Simulation summary

Formula & Symmetry & System & Theory & Result \\
\hline
K6AlO3 & P-1 & wavelength: 633, thickness: 10 & r2SCAN meta-GGA & volume-normalized absorption cross-section of a small spherical particle in water, averaged over λ = 400–700 nm 8.7 μm² per μm³; volume-normalized absorption cross-section of a small spherical particle in water, averaged over λ = 700–1350 nm 54.9 μm² per μm³; average interband ε_2 from 800 to 2500 nm 6.2 \\
Li2MgSi & F-43m & - & HSE06 hybrid DFT & theoretical bandgap energy 0.45 eV \\